Computed values

Q: What does r2SCAN give for Sr₃P₂O (10-14) [R-3c]?
A: The ionization potential (IP) is 2.65 eV.

Q: What does r²SCAN+rVV10 give for the (11-1) surface of Cs4Bi2O5 [P21/m]?
A: The ionization potential (IP) is 3.38 eV.

Q: What does r2SCAN give for Al₅Cr₂V₅O₁₈ (001) [P-1]?
A: The ionization potential (IP) is 4.26 eV.

Task: estimate the r²SCAN+rVV10 result for CdPdSn₂O₆ (021) [Cmmm].
Answer: ionization potential (IP) 5.26 eV

Q: What does r2SCAN give for the (110) face of ordoñezite (zinc antimonate)?
A: The ionization potential (IP) is 7.60 eV.

Task: estimate the r²SCAN+U result for the (010) face of chrysoberyl (beryllium aluminium oxide).
Answer: ionization potential (IP) 5.67 eV

Q: What does r²SCAN+U give for the (111) face of mercuric molybdate (HgMoO₄) [C2/c]?
A: The ionization potential (IP) is 7.68 eV.

Task: estimate the r²SCAN+rVV10 result for Na₂GeSe₃ (100) [Cmc2₁].
Answer: ionization potential (IP) 5.03 eV

Q: What does r2SCAN give for Ni₆Sc₂O₉ (2-1-12) [P-31m]?
A: The ionization potential (IP) is 4.74 eV.

Q: What does r²SCAN+rVV10 give for Cd₂TeS (11-20) [R3m]?
A: The ionization potential (IP) is 5.53 eV.

Task: estimate the r²SCAN+rVV10 result for Al₃SbP₂ (116) [P-4m2].
Answer: ionization potential (IP) 5.44 eV

Q: What does r2SCAN give for Si₃Te₂O₁₂ (0001) [R-3]?
A: The ionization potential (IP) is 7.39 eV.

Task: estimate the r²SCAN+rVV10 result for Ba₄Sb₂Te (111) [Pbam].
Answer: ionization potential (IP) 2.48 eV

Q: What does r2SCAN give for Zn₃BN₃ (11-20) [P6₃/m]?
A: The ionization potential (IP) is 4.53 eV.

Q: What does r2SCAN give for YbAlV₂O₈ (10-1) [C2/m]?
A: The ionization potential (IP) is 8.00 eV.

Q: What does r²SCAN+rVV10 give for the (001) surface of LiAl5Sb4Te2 [C2]?
A: The ionization potential (IP) is 3.96 eV.